crystal	symmetry	system	method	E_form [eV]
tetragonal ordered CdTe0.5Se0.5	P-4m2	neutral Se vacancy defect, Se-rich	r2SCAN+rVV10	3.0
tetragonal Tb4Na5Si4O16F	I-4	neutral Si vacancy defect, Si-rich	r²SCAN	13.0
CaCuBi	P63/mmc	neutral Cu vacancy, Cu-rich	r2SCAN+rVV10	-0.5
monoclinic SnBa3P3	P21/c	neutral P vacancy defect, site 4e at 0.34 0.03 0.08, P-rich	r2SCAN+rVV10	2.0